low-k organosilicate glass (SiCOH) with a 2:3 CH3:Si ratio (Si27C18O45H54 supercell), reaction Si-CH3 + H2O → Si-OH + CH4 of one molecule with one Si-CH3 bond, at one 1.84 Å bond picked as typical, with the attacked Si bonded to 3 O and 1 C, and the leaving C to 3 H and 1 Si at angles of 109°, 110° and 113° to the bond, at the transition state | r2SCAN+rVV10 (remark: the glass is a bond-switching model) | imaginary wavenumber with the rest of the glass held still: 1125 cm-1 | distance from the attacked Si to the leaving C: 2.23 Å | distance from the attacked Si to the molecule's O: 1.82 Å | distance from the molecule's O to the transferred H: 1.13 Å | distance from the leaving C to the transferred H: 1.46 Å
hydrogenated amorphous SiCN with 39 atomic percent hydrogen (simulated as Si36N22C28H54), reaction Si-N + H2O → Si-OH + H-N of one molecule with one Si-N bond, at one 1.77 Å bond picked as typical, with the attacked Si bonded to 1 N and 3 C, and the leaving N to 3 Si at angles of 113° and 119° to the bond, at the transition state | r2SCAN+rVV10 (remark: the glass is a bond-switching model) | imaginary wavenumber with the rest of the glass held still: 656 cm-1 | distance from the attacked Si to the leaving N: 2.14 Å | distance from the attacked Si to the molecule's O: 1.98 Å | distance from the molecule's O to the transferred H: 1.23 Å | distance from the leaving N to the transferred H: 1.22 Å